First-principles data

We ran one-shot HSE06 on r2SCAN+rVV10 orbitals and geometries on a free-standing (100) slab of tetragonal (P42/nmc) Hf₀.₅Zr₀.₅O₂ with 8 cation layers (3 HCl adsorbed on each side of the slab per 37 Å² cell, Hf and Zr on alternating planes, indexed to a 3.6 × 3.6 × 5.2 Å bulk cell) (remark: not checked against measurements) and found that its surface energy γ (mean of both faces, relative to the crystal and free HCl at 0 K) is -0.28 J/m2, its total energy referenced to the bulk monoclinic (P21/c) crystal and isolated HCl molecules at T = 0 K is 45.0 meV per cation and its E(parent bulk) − E(monoclinic P21/c bulk) is 125.5 meV per cation.

We ran PBEsol on r2SCAN+rVV10 geometries on an M-phase (P21/c) HfO₂ (1̄11) film with 6 layers of metal ions and vacuum on both sides (double-sided H₂O adsorption, 2 per side per 44 Å² cell) (remark: the same calculation in r2SCAN+rVV10 missed its lab check) and found that its surface energy γ (mean of both faces, relative to the crystal and free H2O at 0 K) is 0.17 J/m2 and its average adsorption energy E_ads per H₂O molecule, referenced to the clean slab (negative if favourable) is -1.370 eV.